Computed values

compound & symmetry & case & functional & mean isomer shift δ with respect to InSb [mm/s] \\
\hline
Y$_{6}$Sb$_{3}$AsS$_{2}$ & C2/m & 121Sb Mössbauer spectroscopy & r²SCAN+rVV10 & 1.60 \\
BiNi$_{4}$La$_{2}$Sb$_{3}$ & P-4m2 & 121Sb Mössbauer spectroscopy & r²SCAN & 1.58 \\
AuRh$_{4}$Sr$_{2}$Sb$_{3}$ & P-4m2 & 121Sb Mössbauer spectroscopy & r²SCAN & 1.63 \\
MgSrSb$_{2}$ & P4/nmm & 121Sb Mössbauer spectroscopy & r²SCAN+rVV10 & -0.11 \\
Rh$_{6}$LaSb$_{4}$ & P-6m2 & 121Sb Mössbauer spectroscopy & r²SCAN & 2.06 \\
ZrTiRh2Sb2 & Pm & 121Sb Mössbauer spectrum & r²SCAN & 2.53 \\
Sr$_{2}$Sb$_{2}$Se$_{5}$ & Ima2 & 121Sb Mössbauer spectroscopy & r²SCAN+rVV10 & -5.26 \\
Rh$_{2}$Sr$_{3}$Sb$_{3}$ & Cmcm & 121Sb Mössbauer spectroscopy & r²SCAN+rVV10 & 1.05 \\
Sb2SeBr & R-3m & 121Sb Mössbauer spectrum & r²SCAN+rVV10 & -5.45 \\
Ba2Rh4Sb3As & P-4m2 & 121Sb Mössbauer spectrum & r²SCAN & 1.16 \\
InPa$_{2}$Sb$_{3}$ & P-4m2 & 121Sb Mössbauer spectroscopy & r²SCAN+rVV10 & 0.66 \\
BiSb9 & Cm & 121Sb Mössbauer spectrum & r²SCAN+rVV10 & -2.60 \\
NiMnSb$_{4}$ & P2/m & 121Sb Mössbauer spectroscopy & r²SCAN & -0.87 \\
fülöppite Pb$_{3}$Sb$_{8}$S$_{15}$ & - & 121Sb Mössbauer spectroscopy & r²SCAN+rVV10 & -5.13 \\
AlLi$_{6}$Sb$_{3}$ & P2$_{1}$/m & 121Sb Mössbauer spectroscopy & r²SCAN & 1.30 \\
ScYSb$_{2}$ & Pmmn & 121Sb Mössbauer spectroscopy & r²SCAN+rVV10 & 1.36 \\